DFT results

| Crystal | Space group | Theory | Calculated E_g (direct) [eV] |
|---|---|---|---|
| Cd₂MgO₄Sn | Amm2 | HSE06@PBE | 1.164 |